First-principles data

r2SCAN+D4 predicts that the (103) face of Bi1 Cu2 Sb1 Se4 (Pmn21) has a surface formation energy of 0.42 J/m². r2SCAN+rVV10 gives K1 La4 Te5 (R-3m) a crystallographic density Dx of 5.78 g/cm^3, a signed distance to the hull of all other phases (positive above) of 5 meV atom⁻¹, a crystal binding energy relative to isolated atoms of 4.83 eV atom⁻¹ and a D(EF) of 0.51 per eV per atom. r2SCAN meta-GGA gives Mg2Au3TaO6 (C2/m) a heat of formation of -1.93 eV atom⁻¹. r2SCAN meta-GGA predicts that the (11-1) face of Bi25 O40 V1 (C2) (remark: perhaps lowered by a distortion) has a surface formation energy of 0.55 J/m². HSE06 hybrid DFT predicts that Gd1 S36 W17 (P-6m2) has a calculated band gap Eg of 0.00 eV. r2SCAN+rVV10 gives O13 Te5 Y2 (P-1) a B0 of 47 GPa. HSE06 hybrid DFT predicts that Ba3 O12 Sc2 Te2 (P-4m2) has a calculated direct gap Eg^dir of 4.55 eV. HSE06 hybrid DFT gives As1 B7 P6 (P3m1) a calculated band gap Eg of 1.40 eV.